PBEsol+DMFT gives a (001)-oriented surface of YNi4As2 (yttrium nickel arsenide) (#136) (3.7 Å film) a largest lasting magnetic moment of any d shell in the paramagnetic regime of 0.167 μ_B, a maximum instantaneous local moment of a d shell of 1.003 μ_B and a quasi-particle mass in units of the bare band mass of 1.644.
optB88-vdW predicts that intermetallic CoNiCu (#99) has a near-Fermi-level density of states (DOS, window half-width ≈ 0.2 eV) of 1.066 states/eV per atom, a spin polarization near EF of -66.51 % and a highest spin magnetic moment among all atomic sites of 1.623 μ_B.
PBEsol predicts that K substituting for Zr in reidite (ZrSiO4) (I41/a) (1 in 4) has a net magnetic moment of the simulation cell (spin only) of 3 μ_B and a highest spin magnetic moment among all atomic sites of 0.328 μ_B.
rev-vdW-DF2 gives Hf2PtS6 (hafnium platinum sulfide) (#12) a volume of 20.9 A^3/atom.
WC predicts that a (11-20)-oriented surface of Rb2K2BeAs2 (rubidium potassium beryllium arsenide) (#166) (14.2 Å film) has an E_vac − E_VBM of 2.53 eV.
r2SCAN predicts that a (110)-oriented surface of intermetallic Y2NiZn (#225) (12.1 Å film) has a near-Fermi-level density of states (DOS, window half-width ≈ 0.2 eV) of 0.634 states/eV per atom.
r²SCAN+D3(BJ)-ATM gives a neutral N interstitial in Ti3Si2 (P4/mbm) (30-atom cell, Ti-rich) a defect formation energy of -2.60 eV.
r2SCAN gives a (001) film of Ir2In5 (about 11 Å thick, with Ga for the outermost In) an electron work function of 4.30 eV.
r²SCAN+D3(BJ)-ATM gives Ta3WRu2 (Imma) a near-Fermi-level density of states (DOS, window half-width ≈ 0.4 eV) of 0.673 states/eV per atom.
PBEsol predicts that the (010) surface of NbCoAs (Pnma) (3.7 Å film) has a surface energy of 2.03 J m⁻².
PET-MAD-S 1.6 (machine-learned potential) predicts that intermetallic Ta2Nb2Ru (#139) has a formation enthalpy of -0.19 eV atom⁻¹.
r²SCAN+D3(BJ) predicts that a Se_Te center (3-fold site) in hexagonal Sb2Te (#164) (8.33% Se) (remark: doubtful) has a near-Fermi-level density of states (DOS, window half-width ≈ 0.4 eV) of 0.151 states/eV per atom.
rMS-RPBEl gives the (001) surface of TiV5W6 (Immm) (19.5 Å film) an electron work function of 4.76 eV.
LDA predicts that a (001)-oriented surface of Y6NiBr10 (yttrium nickel bromide) (#2) (8.3 Å film) has a conduction band minimum below the vacuum level of 3.74 eV.
PET-OMat-S (machine-learned potential) predicts that VNi6Ge6 (vanadium nickel germanide) (#191) has a formation enthalpy of -0.23 eV atom⁻¹.
DD-r²SCANH predicts that a V_O^× center (4-fold site) in Cs2U2O7 (cesium uranium oxide) (#12) (33-atom cell) (remark: doubtful) has a computed widest gap in the density of states around EF of 2.320 eV.
HSE06 predicts that a V_C^× center (site 2 of 2) in C4NNb5 (#166) (40-atom cell) has a near-Fermi-level density of states (DOS, window half-width ≈ 0.4 eV) of 0.311 states/eV per atom.
HSE06 predicts that the (110) surface of SrZrPt2 (P4/mmm) (12.0 Å film) has a near-Fermi-level density of states (DOS, window half-width ≈ 0.2 eV) of 0.508 states/eV per atom.
r2SCAN gives a Ge_Sb center (3-fold site) in BaSb3 (barium antimonide) (#12) (1 in 24) a lattice constant a of 10.93 angstrom, a b lattice parameter of 8.567 angstrom, a c of 6.573 angstrom, an avg. dopant–NN distance (3 neighbors) of 2.716 angstrom and a change in cell volume per atom of -0.895 %.
r2SCAN gives Sc5Ga2Te (Fmmm) a near-Fermi-level density of states (DOS, window half-width ≈ 0.4 eV) of 1.090 states/eV per atom.
HSE06 predicts that a Pb_i^× center in Zr3PbO8 (zirconium lead oxide) (#121) (24-atom cell) has a largest displacement of a host atom of 1.911 angstrom.
r2SCAN gives a (100)-oriented surface of intermetallic Pt3Pd7 (#12) (20.6 Å film) an electron work function of 5.02 eV.
r2SCAN gives a (110) film of Ba2MgAu (about 8 Å thick (on the ordered crystal's own axes), with Cu for the outermost Au) an electron work function of 2.33 eV.
PBEsol gives Hf substituting for W in WMo5Co7 (R3m) (1 in 4) a substitution energy E_sub of -0.85 eV.
HSE06 gives a V_N^× center in AsCaN (#11) (48-atom cell) (remark: doubtful: the cell isn't fully relaxed) a computed gap between the highest occupied and lowest unoccupied levels of 0.000 eV.
rVV10 predicts that a Pb_Ga center in GaInSSe (#12) (1 in 6) (remark: doubtful: the moment doesn't fit the electron count, so bands are partly filled on this k-mesh) has a net magnetic moment of the simulation cell (spin only) of 0.844 μ_B and a highest spin magnetic moment among all atomic sites of 0.134 μ_B.
LDA gives Cl substituting for Se in Sb4S2SeTe3 (P1) (1 in 4) (remark: doubtful) a substitution energy E_sub of -0.54 eV.
SOGGA11 predicts that a Hf_Nb center (next to 12 Co, 1 Nb and 3 Pt) in intermetallic Nb3Co8Pt (#156) (1 in 9) (remark: not the ground state) has a near-Fermi-level density of states (DOS, window half-width ≈ 0.4 eV) of 1.373 states/eV per atom, a spin polarization near EF of -5.18 %, a net magnetic moment of the simulation cell (spin only) of 4.038 μ_B and a highest spin magnetic moment among all atomic sites of 0.515 μ_B.
HSE06 gives a neutral Sr vacancy in Sr2CuF6 (Cmce) (36-atom cell) (remark: doubtful) a computed widest gap in the density of states around EF of 4.715 eV and a net magnetic moment of the simulation cell (spin only) of 2 μ_B.
mBEEF gives a neutral Bi vacancy (site 1 of 2) in CaBi2ZrO6 (R3) (30-atom cell, from the pure elements) (remark: doubtful: it includes the strain energy of another functional's geometry) a defect formation energy of 4.44 eV.
PET-OMat-S (machine-learned potential) gives RbSc5Se6Te2 (#8) a formation enthalpy of -1.58 eV atom⁻¹.
PBEsol gives Co2PdNi5 (R3m) a near-Fermi-level density of states (DOS, window half-width ≈ 0.2 eV) of 1.384 states/eV per atom, a spin polarization near EF of -74.82 %, a Voigt–Reuss–Hill shear modulus of 106.1 GPa, a Young's modulus (Voigt–Reuss–Hill average) of 275.2 GPa, an elastic tensor component C11 of 399.5 GPa and an elastic tensor component C12 of 156.3 GPa.